Simulation summary

crystal & case & theory & remark & result \\
\hline
vacuum-separated ZrO$_2$ (001) slab containing 6 cation planes and constructed from the non-centrosymmetric orthorhombic structure (space group Pca2_1) & polar axis c, in-plane lattice relaxed, with areas as cut, with 1 × (OH⁻ added on the positive face and H⁺ added on the negative face) per 27 Å² cell & r2SCAN+rVV10 & not checked against measurements & ⟨q$_{Bader}$⟩ of cations in cation layer 1 (numbered from the surface that P points to) 2.64 e; ⟨q$_{Bader}$⟩ of cations in cation layer 2 (numbered from the surface that P points to) 2.68 e; ⟨q$_{Bader}$⟩ of cations in cation layer 3 (numbered from the surface that P points to) 2.68 e; ⟨q$_{Bader}$⟩ of cations in cation layer 4 (numbered from the surface that P points to) 2.68 e; ⟨q$_{Bader}$⟩ of cations in cation layer 5 (numbered from the surface that P points to) 2.68 e; ⟨q$_{Bader}$⟩ of cations in cation layer 6 (numbered from the surface that P points to) 2.63 e \\
unsupported (110) thin film of polar orthorhombic HfO$_2$ (space group Pmn21) with a thickness of 2 metal-atom layers & Miller indices referred to a 3.4 × 5.1 × 3.8 Å cell, clean surface & r2SCAN+rVV10 & not checked against measurements & mean cation q$_{Bader}$ (cation layer 1 from the surface, two-face average) 2.63 e \\
free-standing ($\bar{1}$11) slab of monoclinic (P21/c) Hf$_{0.5}$Zr$_{0.5}$O$_2$ with 8 cation layers & Hf/Zr/Hf/Zr plane sequence, bare faces & r2SCAN+rVV10 & not checked against measurements & average Bader charge on the cations of cation plane 1, counting from the surface of higher vacuum energy 2.63 e; average Bader charge on the cations of cation plane 2, counting from the surface of higher vacuum energy 2.67 e; average Bader charge on the cations of cation plane 3, counting from the surface of higher vacuum energy 2.67 e; average Bader charge on the cations of cation plane 4, counting from the surface of higher vacuum energy 2.67 e; average Bader charge on the cations of cation plane 5, counting from the surface of higher vacuum energy 2.67 e; average Bader charge on the cations of cation plane 6, counting from the surface of higher vacuum energy 2.67 e \\
freestanding rutile-type TiO$_2$ (P42/mnm) nanosheet with (110) faces and a thickness of 4 cation layers & no adsorbates & r2SCAN+rVV10 & not checked against measurements & mean cation q$_{Bader}$ (cation layer 1 from the surface, two-face average) 2.31 e; mean cation q$_{Bader}$ (cation layer 2 from the surface, two-face average) 2.34 e \\
free-standing (100) nanosheet of β-Ga$_2$O$_3$ (C2/m) containing 3 layers of cations & Miller indices referred to a 12.2 × 3.0 × 5.8 Å cell, clean surface & r2SCAN+rVV10 & not checked against measurements & average Bader charge on the cations of cation plane 1, counting from the surface of higher vacuum energy 1.91 e; average Bader charge on the cations of cation plane 2, counting from the surface of higher vacuum energy 1.96 e; average Bader charge on the cations of cation plane 3, counting from the surface of higher vacuum energy 1.92 e \\
free-standing (110) film of 5 cation layers cut from zinc blende (F-43m) GaN & Miller indices referred to a 4.5 × 4.5 × 4.5 Å cell, clean surface & r2SCAN+rVV10 & not checked against measurements & mean cation q$_{Bader}$ (cation layer 1 from the surface, two-face average) 1.52 e; mean cation q$_{Bader}$ (cation layer 2 from the surface, two-face average) 1.60 e; mean cation q$_{Bader}$ (cation layer 3 from the surface, two-face average) 1.59 e \\
free-standing (110) film of 5 cation layers cut from zinc blende (F-43m) ZnO & Miller indices referred to a 4.5 × 4.5 × 4.5 Å cell, clean surface & r2SCAN+rVV10 & not checked against measurements & mean cation q$_{Bader}$ (cation layer 1 from the surface, two-face average) 1.22 e; mean cation q$_{Bader}$ (cation layer 2 from the surface, two-face average) 1.25 e; mean cation q$_{Bader}$ (cation layer 3 from the surface, two-face average) 1.25 e \\
free-standing (10$\bar{1}$0)-cut membrane of corundum-structured Al$_2$O$_3$ (R$\bar{3}$c) comprising 12 cationic layers & indices based on a 4.8 × 4.8 × 13.0 Å unit cell, F substituted for 3 O per 62 Å² on each face, 2 F per O removed & r2SCAN+rVV10 & not checked against measurements & mean cation q$_{Bader}$ (cation layer 1 from the surface, two-face average) 2.52 e; mean cation q$_{Bader}$ (cation layer 2 from the surface, two-face average) 2.52 e; mean cation q$_{Bader}$ (cation layer 3 from the surface, two-face average) 2.52 e; mean cation q$_{Bader}$ (cation layer 4 from the surface, two-face average) 2.52 e; mean cation q$_{Bader}$ (cation layer 5 from the surface, two-face average) 2.52 e; mean cation q$_{Bader}$ (cation layer 6 from the surface, two-face average) 2.52 e \\
a free-standing (10-10) film of 6 cation layers cut from wurtzite (P63mc) AlN & 2×1 cell, with 3 HF taken up on each face per 31 Å² cell & r2SCAN+rVV10 & not checked against measurements & mean cation q$_{Bader}$ (cation layer 1 from the surface, two-face average) 2.43 e; mean cation q$_{Bader}$ (cation layer 2 from the surface, two-face average) 2.42 e; mean cation q$_{Bader}$ (cation layer 3 from the surface, two-face average) 2.42 e \\